DFT results

Compound, Case, Method, Remark, Result
a free-standing (010) film of 6 cation layers cut from monoclinic (P21/c) ZrO2, with 2 HCl taken up on each face per 27 Å² cell, r2SCAN+rVV10, not checked against measurements, "specific surface energy (mean of both faces, relative to the crystal and free HCl at 0 K) -0.2 J m-2; energy with respect to the bulk monoclinic (P21/c) phase and isolated HCl at 0 K -46.3 meV per cation; integral adsorption energy per HCl, starting from the uncovered film (negative for exothermic uptake) -1.478 eV"
"m-Hf0.5Zr0.5O2 (-111) slab in vacuum (P21/c, 5 cation layers)", "alternating Hf and Zr planes, 3 HCl adsorbed per 44 Å² cell on each surface", r2SCAN on r2SCAN+rVV10 geometries, not checked against measurements, "specific surface energy (mean of both faces, relative to the crystal and free HCl at 0 K) -0.2 J m-2; energy with respect to the bulk monoclinic (P21/c) phase and isolated HCl at 0 K -66.1 meV per cation; integral adsorption energy per HCl, starting from the uncovered film (negative for exothermic uptake) -1.315 eV"
a free-standing (-111) film of 5 cation layers cut from monoclinic (P21/c) HfO2, with 1 H2O taken up on each face per 44 Å² cell, r2SCAN+rVV10, this method missed its lab check, "specific surface energy (mean of both faces, relative to the crystal and free H2O at 0 K) 0.9 J m-2; integral adsorption energy per H2O, starting from the uncovered film (negative for exothermic uptake) -1.718 eV"
free-standing brookite TiO2(001) slab with 5 cation layers, "indices based on a 9.2 × 5.4 × 5.1 Å unit cell, bare surfaces", LDA on r2SCAN+rVV10 geometries, not checked against measurements, specific surface energy (mean of both faces) 1.3 J m-2; vacuum-level difference ΔE_vac between the two sides (absolute value) 0.00 eV